C40 TiSi2 (P6222), dilute Mn solute by GGA-PBEsol => solution energy of Mn on the Ti site -1.10 eV, ΔH_sol(Mn on Ti site) at saturation 0.34 eV, change in supercell volume on replacing one titanium atom with manganese -8.5 Å^3